First-principles data

Within vdW-DF, the (100) surface of Ge4Si (C2/m) (11.5 Å film, hydrogen-capped) (remark: doubtful: it includes the strain energy of another functional's geometry) is found to have a surface energy referenced to the bulk and molecular H2 of 0.451 J m⁻². Cd substituting for vanadium (Cd_V) in VCa3N3 (Cmcm) (1 in every 4 substituted) was studied in PET-OMat-S (machine-learned potential), where its ΔE_sub equals 3.88 eV. Ag substituting for Ir in Mg4IrZn (I4/m) (1 in 10) was studied in optB88-vdW (remark: doubtful: it includes the strain energy of another functional's geometry), where its ΔE_sub equals 0.78 eV. Sr6PtBi2 (P-62m) was studied in PET-OMat-S (machine-learned potential), where its single-crystal elastic constant C44 equals 16.72 GPa, its ν (Hill average) equals 0.272, its polycrystalline longitudinal elastic wave velocity vl equals 2.891 km s⁻¹, its aggregate shear-wave velocity VS equals 1.618 km s⁻¹ and its θD from the mean sound velocity equals 160.7 K. GaInAu2Y4 (C2/m) was studied in r2SCAN, where its density of states N(E) averaged over approximately EF ± 0.4 eV equals 0.615 states/eV per atom. S substituting for Cl in CsICl6 (R-3m) (1 in 24) was studied in r2SCAN, where its calculated max. energy gap near EF equals 1.100 eV. Within LDA, GaAl2Ir3Sr3Ba3 (Cm) (remark: doubtful: it includes the strain energy of another functional's geometry) is found to have an excess enthalpy over a mechanical mixture of R3m BaSrIrGa and R3m BaSrIrAl of -2.159 meV atom⁻¹. the (10-10) ZrSc2O surface (P6_3/mmc) (film 13.6 angstroms in thickness) was studied in vdW-DF3-opt1, where its workfunction equals 3.18 eV. Ni5Co (Cmmm) was studied in PBEsol, where its density of states N(E) averaged over approximately EF ± 0.2 eV equals 1.355 states/eV per atom, its electron spin polarization in an energy window around EF equals -76.69 %, its Hill-averaged shear modulus GH equals 115.0 GPa, its VRH-averaged elastic modulus E equals 296.0 GPa, its maximum local spin moment equals 1.753 μ_B and its ν (Hill average) equals 0.287. Within MACE-MPA-0 (machine-learned potential), a neutral missing P atom (v_P) (site 4 of 6) in Ga4InBP6 (P1) (24-site supercell, all Δμ = 0 relative to the elemental phases) is found to have an E_form of 1.55 eV. the (010) SnGeTe3 surface (Ima2) (film 12.6 angstroms in thickness) was studied in MACE-MPA-0 (machine-learned potential), where its specific surface energy equals 0.07 J m⁻². Sb substituting for Sn (Sb_Sn) (site 3 of 4) in SnGeTe2 (Cm) (1 in every 12 substituted) was studied in HSE06 (remark: doubtful: it includes the strain energy of another functional's geometry), where its ΔE_sub equals 1.15 eV. Within r2SCAN, NbTiN2 (P2/m) is found to have a density of states N(E) averaged over approximately EF ± 0.4 eV of 0.425 states/eV per atom. Al substituting for Ga (Al_Ga) in D03 GaFe3 (Fm-3m) (1 in every 8 substituted) was studied in LDA, where its density of states N(E) averaged over approximately EF ± 0.4 eV equals 1.098 states/eV per atom, its electron spin polarization in an energy window around EF equals -5.47 %, its net spin magnetization integrated over the cell equals 43.86 μ_B and its maximum local spin moment equals 2.317 μ_B. the (10-10) Fe3Zr2Si surface (P6_3/mmc) (film 12.8 angstroms in thickness) was studied in HISS, where its workfunction equals 3.72 eV. Within PBEsol, Ti substituting for Sc (Ti_Sc) (7-fold site) in Ir3Sc4 (R-3m) (1 in every 16 substituted) is found to have a ΔE_sub of 0.16 eV. Within r2SCAN, ScNa2SbS4 (P2/m) is found to have a volume of 21.5 Å3/atom. Ge substituting for As (Ge_As) (8-fold site) in Ag4Sr2SbAs3 (C222) (1 in every 9 substituted) was studied in PBEsol, where its density of states N(E) averaged over approximately EF ± 0.4 eV equals 0.262 states/eV per atom. The (11-20) surface of Cd2Zn2S3Te (R3m) (6.1 Å film) was studied in N12-SX, where its calculated energy gap equals 2.75 eV. Ti2NbCo4Ag (P2/m) was studied in PBEsol, where its magnetization M equals 0.17 μB/atom. Within SCAN, Sr2SiGeH12 (R-3m) is found to have a volume of 9.9 Å3/atom. A neutral missing Br atom (v_Br) in NaKTeBr6 (P312) (27-site supercell, all Δμ = 0 relative to the elemental phases) was studied in PBEsol, where its E_form equals 1.64 eV. the (100) NbSiC2 surface (Pmn2_1) (film 7.9 angstroms in thickness) was studied in PET-OMat-S (machine-learned potential), where its specific surface energy equals 1.89 J m⁻². Within PBEsol, Y9Al3S2O (P-3m1) is found to have a volume of 24.1 Å3/atom. Within HISS, a neutral Sn vacancy (site 6 of 8) in Au3Cu5Sn8 (P3m1) (48-atom cell) is found to have a density of states N(E) averaged over approximately EF ± 0.4 eV of 0.286 states/eV per atom. Within r²SCAN+D3(BJ), Zr3Nb2Ge3 (P63/mcm) is found to have a density of states N(E) averaged over approximately EF ± 0.4 eV of 0.548 states/eV per atom. The (100) surface of AgIn2AsSe2 (I-4m2) (10.7 Å film) was studied in HSE06, where its calculated energy gap equals 0.19 eV. Sb substituting for Pt (Sb_Pt) in PtTe5 (Cmmm) (1 in every 6 substituted) was studied in optPBE-vdW (remark: doubtful: it includes the strain energy of another functional's geometry), where its ΔE_sub equals 0.67 eV. Within rev-vdW-DF2, a two-dimensional (2D) nanosheet of PbClI (P3m1) (1 layer thick) (remark: doubtful) is found to have an ionization potential of 6.86 eV. Ni2AuAl5 (P2) was studied in r2SCAN, where its volume equals 13.9 Å3/atom. Within r2SCAN, Bi substituting for Sb in CuSbF6 (Fm-3m) (1 in 4) (remark: doubtful: the cells may differ in a second way, such as a distortion that only some of them made, so their differences needn't come from the stated change) is found to have a ΔE_sub of -1.35 eV. The (110) surface of FeCo5 (P4/mmm) (3.5 Å film) was studied in PBEsol, where its magnetization M equals 1.97 μB/atom.